DFT results

At the DFT (PBEsol) level, the (10-10) facet of Y3RhGa3Sn2 (P-62m, No. 189) (12.4-Å-thick slab) shows a surface energy γ of 1.00 J/m².
At the PBEsol+D3(BJ) level, the (001) facet of MgB2C2 (Pnnm, No. 58) (9.7-Å-thick slab) (remark: doubtful: it includes the strain energy of another functional's geometry) shows a surface energy γ of 3.08 J/m².
At the DFT-LDA level, the (10-10) surface of Ca3Ag3As2Sb (P-62m) (18.7 Å film) (remark: doubtful: it includes the strain energy of another functional's geometry) shows a surface energy γ of 1.06 J/m².
At the HISS level, the (110) facet of TaMn4Al3 (P4/mmm, No. 123) (4.2-Å-thick slab) (remark: doubtful: it includes the strain energy of another functional's geometry) shows a surface energy γ of 1.50 J/m².
According to r2SCAN+SOC, the (110) facet of BaSr4Ca8 (C2/m, No. 12) (15.5-Å-thick slab) (remark: doubtful: it includes the strain energy of another functional's geometry) has a surface energy γ of 0.51 J/m².
At the DFT-LDA level, the (001) surface of AgAl (Fd-3m) (6.0 Å film) shows a surface energy γ of 1.25 J/m².
According to WC, the (11-20) facet of Nb2Ru (P-3m1, No. 164) (9.0-Å-thick slab) (remark: doubtful: it includes the strain energy of another functional's geometry) has a surface energy γ of 2.61 J/m².
According to r2SCAN meta-GGA, the (010) facet of HgZn2O3 (Fdd2, No. 43) (15.3-Å-thick slab) has a surface energy γ of 0.67 J/m².
At the DFT (PBEsol) level, the (110) facet of Ni2GaSi (P4/mmm, No. 123) (5.9-Å-thick slab) shows a surface energy γ of 1.21 J/m².
According to GAM, the (001) facet of Ni2PtF8 (C2/m, No. 12) (12.5-Å-thick slab) (remark: not the ground state; doubtful: it includes the strain energy of another functional's geometry) has a surface energy γ of 0.08 J/m².
According to DFT (PBEsol), the (100) facet of HfCuSi2 (P4/nmm, No. 129) (9.1-Å-thick slab) has a surface energy γ of 2.22 J/m².
At the HSE06 hybrid DFT level, the (101) surface of CaIr2Zn4 (I4/mmm) (8.2 Å film) (remark: doubtful: it includes the strain energy of another functional's geometry) shows a surface energy γ of 1.41 J/m².
At the PET-MAD-S 1.6 (machine-learned potential) level, the (010) surface of YPt2In (P21/m) (8.7 Å film) shows a surface energy γ of 1.37 J/m².
According to DFT (PBEsol), the (100) facet of Mg2Ga2Al3 (C2/m, No. 12) (9.4-Å-thick slab) has a surface energy γ of 0.81 J/m².
According to r2SCAN+SOC, the (11-20) facet of Sc2Zr3Zn2 (R3m, No. 160) (7.2-Å-thick slab) (remark: doubtful: it includes the strain energy of another functional's geometry) has a surface energy γ of 1.57 J/m².
According to HSE06 hybrid DFT, the (11-20) facet of KZn4P3 (R-3m, No. 166) (4.0-Å-thick slab) has a surface energy γ of 0.44 J/m².
According to PET-OMAD-S (machine-learned potential), the (110) surface of Ru4RhPt3 (P4mm) (7.6 Å film) has a surface energy γ of 2.75 J/m².
According to HSE06 hybrid DFT, the (100) facet of ScFeC2 (P4/nmm, No. 129) (6.6-Å-thick slab) (remark: doubtful: it includes the strain energy of another functional's geometry) has a surface energy γ of 1.59 J/m².
At the DFT (PBEsol) level, the (110) facet of TaPt2Si3 (Pmc21, No. 26) (10.0-Å-thick slab) shows a surface energy γ of 2.08 J/m².
At the DFT (PBEsol) level, the (010) facet of CdHg4S5 (Cm, No. 8) (4.2-Å-thick slab) shows a surface energy γ of 0.22 J/m².
According to WC, the (010) facet of Te (P212121, No. 19) (12.7-Å-thick slab) (remark: doubtful: it includes the strain energy of another functional's geometry) has a surface energy γ of 0.20 J/m².
According to PET-OMat-S (machine-learned potential), the (110) surface of La3ZnIn2 (P4/mmm) (8.0 Å film) has a surface energy γ of 0.69 J/m².
According to r2SCAN meta-GGA, the (100) facet of ZnTe (P42/mnm, No. 136) (14.8-Å-thick slab) has a surface energy γ of 0.19 J/m². In experiments on ZnTe (F-43m), the surface energy is 0.56 J/m² ((110) face, fracture energy, fracture experiments).
At the PET-OMAD-S (machine-learned potential) level, the (100) facet of RuCuAl4 (P4/nbm, No. 125) (11.9-Å-thick slab) shows a surface energy γ of 1.79 J/m².